r2SCAN run on Au3Ca2Ge4Zn [P-4m2] finished: interband imaginary permittivity ε″ at 3 eV = 14, interband imaginary permittivity ε″ at 5 eV = 6.1
r2SCAN run on Ag2CaF8Ru [P2/m] finished: C44 = 16.4 GPa, C55 = 15.5 GPa, C66 = 24.6 GPa, C15 = -8.9 GPa, C25 = -3.5 GPa, C35 = -7.3 GPa
r2SCAN run on CoRuSc6 [I4/mmm] finished: ρλ figure of merit along the worst transport axis = 31.8 ×10⁻¹⁶ Ω m², spin polarization P of the electric current = 56 %
r²SCAN+rVV10 run on Ca6ClNPb2 [Fm-3m] finished: me* = 0.14 m₀
r2SCAN run on GaKO8Se2 [C2/m] finished: principal EFG component Vzz at the K site = -2.14 ×10²¹ V/m², asymmetry parameter η of the K EFG tensor = 0.12, modulus of the potassium nuclear quadrupole coupling e²Qq/h = 3.12 MHz, frequency of the uppermost K NQR line = 1.56 MHz, principal EFG component Vzz at the Ga site = -1.62 ×10²¹ V/m², asymmetry parameter η of the Ga EFG tensor = 0.85
r2SCAN run on Al2CaGe2Li2 [R-3m] finished: hyperbolic bandwidth = 0.00 eV, mean imaginary part of the interband dielectric function from 800 to 2500 nm = 6.5
r2SCAN run on BBaGa2Ir2 [P4/mmm] finished: principal EFG component Vzz at the Ba site = -8.23 ×10²¹ V/m², asymmetry parameter η of the Ba EFG tensor = 0.00, modulus of the barium nuclear quadrupole coupling e²Qq/h = 47.0 MHz, frequency of the uppermost Ba NQR line = 23.5 MHz, principal EFG component Vzz at the Ga site = -0.45 ×10²¹ V/m², asymmetry parameter η of the Ga EFG tensor = 0.00
r2SCAN run on Co3YZr2 [P4/mmm] finished: g(EF) = 0.38 per eV per atom
r2SCAN run on TiNi2Cu [Pmmn] finished: lightness in the CIE L*a*b* color space = 80, CIE 1976 a* coordinate = 0.00, colour coordinate b* = 3, CIELAB chroma C* = 3
r²SCAN+rVV10 run on Cl7Ga2K [Pna2_1] finished: principal EFG component Vzz at the K site = -0.59 ×10²¹ V/m², asymmetry parameter η of the K EFG tensor = 0.93, modulus of the potassium nuclear quadrupole coupling e²Qq/h = 0.864 MHz, frequency of the uppermost K NQR line = 0.491 MHz
r²SCAN+rVV10 run on Rb4SnBr6 [R-3c] finished: calculated minimum direct band gap with spin-orbit coupling = 3.46 eV
r²SCAN+rVV10 run on Nb3TeBr4Cl3 [P3m1] finished: me* = 2.90 m₀
r²SCAN+rVV10 run on C14H14O2S [Pc] finished: carbon 2p occupation number per atom = 3.0, mean energy of the filled carbon 2p states measured from the valence band edge = -4.12 eV, hydrogen 1s occupation number per atom = 0.7, mean energy of the filled hydrogen 1s states measured from the valence band edge = -5.10 eV, oxygen 2p occupation number per atom = 4.8, mean energy of the filled oxygen 2p states measured from the valence band edge = -2.94 eV
r²SCAN+rVV10 run on Bi2La6Sb3Te [C2/m] finished: B0 = 57 GPa
r2SCAN run on Ca2MgSi3Zn4 [P-4m2] finished: modulus of elasticity in shear = 51.2 GPa, tensile modulus = 124 GPa, ν = 0.21, ρ = 4.06 g/cc, inverse volume compressibility = 70.3 GPa, universal anisotropy = 0.06
r2SCAN run on Mg3O14P2Pb3Te [P321] finished: tellurium 5s occupation number per atom = 0.7, mean energy of the filled tellurium 5s states measured from the valence band edge = -9.11 eV, tellurium 5p occupation number per atom = 1.2, mean energy of the filled tellurium 5p states measured from the valence band edge = -5.03 eV, oxygen 2p occupation number per atom = 5.1, mean energy of the filled oxygen 2p states measured from the valence band edge = -2.45 eV